DFT results

Compound, Symmetry, Theory, Bulk modulus B [GPa]
Cs3Rb5H8, R-3m, r²SCAN+rVV10, 12
monoclinic AuCuRhLa2, "P2_1/m, #11", r2SCAN, 67
C15 Ni2Pr, -, r2SCAN, 116
hexagonal SnHgSr, "P6_3mc, #186", r2SCAN, 37
tetragonal Rh2MgTe, "P4/mmm, #123", r2SCAN, 146
SrCa2SbO6, P1, r2SCAN, 102
orthorhombic AuPd5Ti6, "Immm, #71", r2SCAN, 163
TiTa4W5, P4/mmm, r2SCAN, 243
tetragonal InPtRhTi, "I-4m2, #119", r2SCAN, 196
hexagonal Au6Y2Si3, "P-62m, #189", r2SCAN, 113
tetragonal AuCu3Pt2, "P4/mmm, #123", r2SCAN, 194
tetragonal RhCoBa2O6, "I4/mmm, #139", r²SCAN+U, 147